Calculated properties

ωB97X-D3(BJ) gives the gas-phase addition MoO2Br2 + HF → MoO(OH)Br2F a net atomic charge of Mo in the product from Hirshfeld population analysis of 0.89 e.
ωB97X-D3(BJ) predicts that the insertion MoOCl₄(g) + SiHCl(g) → MoO(SiHCl₂)Cl₃(g) has a net atomic charge of Mo in the product from Hirshfeld population analysis of 0.69 e and a net atomic charge of Si in the product from Hirshfeld population analysis of 0.20 e.
ωB97X-D3(BJ) predicts that the oxidative addition reaction Mo(CO)₅ + H₂S → MoH(SH)(CO)₅ in the gas phase (remark: the path may end in a higher isomer of the product) has a net atomic charge of Mo in the product from Hirshfeld population analysis of 0.24 e.
ωB97X-D3(BJ) gives the gas-phase oxidative addition Mo(EtCp)2 + HCl → MoH(EtCp)2Cl a net atomic charge of Mo in the product from Hirshfeld population analysis of 0.43 e.
ωB97X-D3(BJ) predicts that the gas-phase oxidative addition Mo(CH2CHCHCH2)2 + CH4 → MoH(CH2CHCHCH2)2(CH3) has a net atomic charge of Mo in the product from Hirshfeld population analysis of 0.53 e.